transition-state theory on rev-vdW-DF2//r2SCAN+rVV10 predicts that the reaction O-H* + RuO4 → O-RuO3(OH)* at a full inhibitor layer of pivalic acid (bound by tBuCOOH + OH* → C5H9O2* + H2O; 2.8 per nm²), less one molecule per cell, on amorphous SiO2 with 4.1 OH per nm² (1.45 nm² cell, gas at 10 Pa) (remark: not checked against measurements; one patch of a glass that a learned potential made; the slab has a lower form; with estimated vibrations) has a log10 of the rate constant from the adsorbed state in s⁻¹ at 250 °C of -0.7. transition-state theory on optB88-vdW//r2SCAN+rVV10 predicts that the reaction O-H* + MoCl5 → O-MoCl4* + HCl at a full inhibitor layer of dichlorodimethylsilane (bound by SiMe2Cl2 + H* → SiC2H6Cl* + HCl; 3.6 per nm²) on a-Al2O3 with an OH site density of 7.2 sites/nm² (1.11 nm² cell, gas at 10 Pa) (remark: not checked against measurements; from a constrained structure, not a true saddle; one patch of a glass that a learned potential made; the slab has a lower form; with estimated vibrations) has a log10 of the rate constant from the adsorbed state in s⁻¹ at 400 °C of -25.0. transition-state theory on rev-vdW-DF2//r2SCAN+rVV10 predicts that the reaction Hf(NMe2)4 → Hf(NMe2)3* + NMe2* (Hf(NMe2)4 = tetrakis(dimethylamido)hafnium) at a full inhibitor layer of 3-hexyne (bound by hexyne → C6H9* + ½ H2; 3.4 per nm²) on W(110) (clean surface) (1.48 nm² cell, gas at 10 Pa) (remark: not checked against measurements; from a constrained structure, not a true saddle; with estimated vibrations) has a log10 of the rate constant from the adsorbed state in s⁻¹ at 250 °C of -27.3. transition-state theory on optB88-vdW//r2SCAN+rVV10 gives the reaction HfCp(NMe2)3 → Hf(C5H5)(NMe2)2* + NMe2* (HfCp(NMe2)3 = (cyclopentadienyl)tris(dimethylamido)hafnium) at a full inhibitor layer of hexafluoroacetylacetone (enol) (bound by Hhfac → C5HO2F6* + ½ H2; 2.5 per nm²) on Ru(0001) (clean surface) (1.57 nm² cell, gas at 10 Pa) (remark: not checked against measurements; from a constrained structure, not a true saddle; the inhibitors move aside, over an unknown barrier; with estimated vibrations) a log10 of the rate constant from the adsorbed state in s⁻¹ at 250 °C of -16.9. transition-state theory on rev-vdW-DF2//r2SCAN+rVV10 predicts that the reaction [C4H9S]* + Hf(OiPr)4 → OiPr* + [C4H9S]Hf(OiPr)3 (Hf(OiPr)4 = tetraisopropoxohafnium) at a full inhibitor layer of butanethiol (bound by BuSH → C4H9S* + ½ H2; 6.1 per nm²), less one molecule per cell, on bare Cu(111) (1.48 nm² cell, gas at 10 Pa) (remark: not checked against measurements; a higher saddle may lie on the way; a surface atom is drawn up, over an unknown barrier; an inhibitor lifts off the surface, over an unknown barrier; from a constrained structure, not a true saddle; the true top may be higher; with estimated vibrations) has a log10 of the rate constant from the adsorbed state in s⁻¹ at 250 °C of -15.3. transition-state theory on optB88-vdW//r2SCAN+rVV10 gives the reaction RuCp2 → C10H9Ru* + H* (by C-H scission, with the H going to the surface's N; RuCp2 = bis(cyclopentadienyl)ruthenium) at a full inhibitor layer of butanethiol (bound by BuSH → C4H9S* + ½ H2; 5.6 per nm²) on bare TiN(100) (1.78 nm² cell, gas at 10 Pa) (remark: not checked against measurements; from a constrained structure, not a true saddle; the inhibitors move aside, over an unknown barrier; the reference layer relaxed to a lower form; with estimated vibrations) a log10 of the rate constant from the adsorbed state in s⁻¹ at 250 °C of -50.5. transition-state theory on optB88-vdW//r2SCAN+rVV10 gives the reaction [C4H11N]* + MoO2Cl2 → [C4H11N]·MoO2Cl2 at a full inhibitor layer of butylamine (bound by BuNH2 → C4H11N*; 1.7 per nm²), less one molecule per cell, on a-Si3N4 with an areal density of 4.3 per nm² for NH2 and 4.3 per nm² for NH (1.16 nm² cell, gas at 10 Pa) (remark: not checked against measurements; its edge-sharing tetrahedra may be unusually reactive; one patch of a glass that a learned potential made; the reference layer relaxed to a lower form; the slab has a lower form; with estimated vibrations) a log10 of the rate constant from the adsorbed state in s⁻¹ at 400 °C of -1.2. transition-state theory on rev-vdW-DF2//r2SCAN+rVV10 gives the reaction O-[C4H12NSi]* + Ru(EtCp)2 → O-Ru(EtCp)* + [C4H12NSi]EtCp (Ru(EtCp)2 = bis(ethylcyclopentadienyl)ruthenium) at a full inhibitor layer of bis(dimethylamino)dimethylsilane (bound by SiMe2(NMe2)2 + H* → SiC4H12N* + C2H7N; 1.7 per nm²) on a-HfO2 with an OH site density of 6.7 sites/nm² (1.19 nm² cell, gas at 10 Pa) (remark: not checked against measurements; from a constrained structure, not a true saddle; one patch of a glass that a learned potential made; with estimated vibrations) a log10 of the rate constant from the adsorbed state in s⁻¹ at 250 °C of -36.7. transition-state theory on optB88-vdW//r2SCAN+rVV10 gives the reaction O-H* + Ru(tmm)(CO)3 → O-Ru(CO)3(tmm·H)* (Ru(tmm)(CO)3 = tricarbonyl(trimethylenemethane)ruthenium) at a full inhibitor layer of butanal (bound by butanal + H* → C4H9O*; 3.0 per nm²) on hydroxylated monoclinic ZrO2(-111), with 4.5 bridging OH per nm² (1.33 nm² cell, gas at 10 Pa) (remark: not checked against measurements; from a constrained structure, not a true saddle; the true top may be higher; with estimated vibrations) a log10 of the rate constant from the adsorbed state in s⁻¹ at 250 °C of -1.3. transition-state theory on rev-vdW-DF2//r2SCAN+rVV10 gives the reaction O-[C6H11]* + MoO2Cl2 → O-MoOCl2(O[C6H11])* at a full inhibitor layer of 3-hexyne (bound by hexyne + H* → C6H11*; 2.7 per nm²), less one molecule per cell, on a-TiO2 with an OH site density of 4.1 sites/nm² (1.46 nm² cell, gas at 10 Pa) (remark: not checked against measurements; its electronic state is in doubt; one patch of a glass that a learned potential made; with estimated vibrations) a log10 of the rate constant from the adsorbed state in s⁻¹ at 400 °C of 0.9. transition-state theory on rev-vdW-DF2//r2SCAN+rVV10 gives the reaction HfCl4 → HfCl3* + Cl* at a full inhibitor layer of ethanol (bound by EtOH → C2H5O* + ½ H2; 5.9 per nm²) on Mo(110) (clean surface) (1.54 nm² cell, gas at 10 Pa) (remark: not checked against measurements; a higher saddle may lie on the way; from a constrained structure, not a true saddle; includes a rearrangement of the surface; the inhibitors move aside, over an unknown barrier; the top may be a constrained point on the way into the layer; with estimated vibrations) a log10 of the rate constant from the adsorbed state in s⁻¹ at 250 °C of 2.4. transition-state theory on optB88-vdW//r2SCAN+rVV10 predicts that the reaction aniline → C6H6N* + H* (by C-H scission) on bare Pt(111) (1.07 nm² cell, gas at 10 Pa) (remark: r2SCAN+rVV10 missed its lab check on sticking probabilities; its electronic state is in doubt; with estimated vibrations) has a log10 of the rate constant from the adsorbed state in s⁻¹ at 250 °C of -0.9.